Simulation summary

1. CsMnP (space group P4/nmm), without spin polarization: DFT-LDA electronic DOS in a window of about ±0.4 eV centered on the Fermi energy 1.295 states/eV per atom